* hydroxylated monoclinic HfO<sub>2</sub>(-111) surface (2.3 terminal OH/nm², 2.3 bridging OH/nm²), adsorbed product of the step O-H* + VOCl3 → O-VOCl2* + HCl, coverage 0.76 per nm²: r2SCAN on r2SCAN+rVV10 geometries (remark: the product may have lower forms) E<sub>vac</sub>(with adsorbate) − E<sub>vac</sub>(without adsorbate) 0.59 eV